DFT results

Within LDA, the (001) surface of CoAl (cobalt aluminide) (space group P2₁3, no. 198) (d_slab = 4.5 Å) is found to have a density of electronic states g(E) within roughly 0.2 eV on either side of the Fermi level of 0.686 states/eV per atom.

Within HSE06, Al substituting for B (AlB) in hexagonal niobium diboride (dopant: Al, 12.5%) is found to have a density of electronic states g(E) within roughly 0.4 eV on either side of the Fermi level of 0.284 states/eV per atom.

Within r2SCAN, W substituting for Ta (WTa) (site 2 of 4) in Ta₂NbCN₂ (space group Cm, no. 8) (1 of 12 replaced) is found to have a density of electronic states g(E) within roughly 0.4 eV on either side of the Fermi level of 0.375 states/eV per atom.

Within r2SCAN+SOC, Pb substituting for Ga (PbGa) in TiNbGaAl (space group Pmmm, no. 47) (1 of 8 replaced) is found to have a density of electronic states g(E) within roughly 0.4 eV on either side of the Fermi level of 0.518 states/eV per atom.

Au substituting for Zn (AuZn) in CaZnAl (space group C2/m, no. 12) (1 of 12 replaced) was studied in r2SCAN, where its substitutional energy equals -1.10 eV.

Within r2SCAN+D3(BJ), a neutral Mg vacancy (VMg) in MgCu₂O₄ (space group I4₁/amd, no. 141) (supercell size: 28 atoms) is found to have a calculated maximum bandgap in the neighbourhood of the Fermi energy of 0.327 eV and a calculated ε(lowest unoccupied) − ε(highest occupied) of 0.000 eV.

Within r2SCAN, a neutral Ba vacancy (VBa) (site 1 of 2) in Ba₃Ti₂MnO₉ (space group P3̄m1, no. 164) (supercell size: 45 atoms) is found to have an average displacement of first-nearest-neighbor atoms away from the defect site of 0.025 Å and a displacement d_max of the most displaced host atom of 0.149 Å.

Within HSE06, the (110) surface of MgHfNiZn (space group F-43m) (4.4 Å film) (remark: doubtful: it includes the strain energy of another functional's geometry) is found to have a surface formation energy of 1.37 J m⁻².

Within LDA, the Ti₃Ni₃GeSi₂ (101̄0) surface (space group P6̄2m, no. 189) (d_slab = 15.8 Å) is found to have a work function φ of 3.68 eV.

Within HISS, Al substituting for Ga (AlGa) in SrGaSi (space group P6̄m2, no. 187) (1 of 8 replaced) is found to have a density of electronic states g(E) within roughly 0.4 eV on either side of the Fermi level of 0.292 states/eV per atom.

Hf substituting for Zr in ZrPt5Sb (space group P4/mmm) (1 in 4) was studied in mBEEF, where its density of electronic states g(E) within roughly 0.4 eV on either side of the Fermi level equals 0.420 states/eV per atom.

Within SevenNet-0 (machine-learned potential), the (110) surface of V5CoPt4 (space group P4/mmm) (3.8 Å film) is found to have a surface formation energy of 2.03 J m⁻².

Within r2SCAN-L, L12 TiPt₃ is found to have a density of electronic states g(E) within roughly 0.4 eV on either side of the Fermi level of 0.733 states/eV per atom.

As substituting for Se (AsSe) in PdSe (palladium(II) selenide) (space group P4₂/mmc, no. 131) (dopant: As, 12.5%) was studied in r2SCAN, where its lattice parameter a equals 3.726 Å, its c equals 6.354 Å, its mean dopant–neighbour distance over the 4 closest atoms equals 2.411 Å and its volume change per atom equals 0.804 %.

the NbPtSi (110) surface (space group Pnma, no. 62) (d_slab = 4.9 Å) was studied in EV93, where its work function φ equals 4.22 eV.

Within r2SCAN, a neutral Tl self-interstitial (Tlᵢ) in LiScTl₂F₆ (space group Fm3̄m, no. 225) (40-atom cell, chemical potentials of the pure elements) is found to have a formation energy E_f of 4.84 eV.

Within HSE12s+SOC, a sheet of HfPt3Se8 (space group C2/m) (1 layer) (remark: doubtful: this k-mesh is coarse for a metal) is found to have an IP of 5.69 eV.

Within PBEsol, a neutral Sr vacancy in Sr2CaAu2 (space group P4/mbm) (40-atom cell) is found to have a density of electronic states g(E) within roughly 0.4 eV on either side of the Fermi level of 0.581 states/eV per atom.

Within PBEsol, a neutral O vacancy (VO) (site 1 of 3) in BaGeAs₂O₈ (space group C2/m, no. 12) (36-atom cell, chemical potentials of the pure elements) (remark: doubtful: two programs disagree under PBEsol) is found to have a formation energy E_f of 2.17 eV.

Within r2SCAN, the TaNi (001) surface (space group P4/nmm, no. 129) (d_slab = 17.3 Å) is found to have a density of electronic states g(E) within roughly 0.2 eV on either side of the Fermi level of 0.663 states/eV per atom.

A neutral O vacancy (VO) (next to 2 Ti) in Pb₂ZrTiO₆ (PZT 50/50) (space group P4mm, no. 99) (30-atom cell, chemical potentials of the pure elements) was studied in LAK (remark: doubtful: it includes the strain energy of another functional's geometry), where its formation energy E_f equals 5.28 eV.

Within HSE06, a neutral Ag vacancy (VAg) in AgZn₇Ga₄ (space group P3̄m1, no. 164) (supercell size: 48 atoms) is found to have a density of electronic states g(E) within roughly 0.4 eV on either side of the Fermi level of 0.280 states/eV per atom.

Within r2SCAN, HfFeAuSi2 (space group I-4m2) is found to have a lattice parameter a of 3.799 Å, a c of 10.29 Å, a density of 10.90 g/cm3, a mean nearest-neighbour (NN) spacing of 2.441 Å and a mean separation ⟨d⟩ between iron and its 8 closest neighbors of 2.536 Å.

A neutral Zn vacancy (VZn) (site 1 of 3) in La₂AgZn₄Ge₃ (space group P4̄m2, no. 115) (30-atom cell, chemical potentials of the pure elements) was studied in optB88-vdW (remark: doubtful: it includes the strain energy of another functional's geometry), where its formation energy E_f equals 0.31 eV.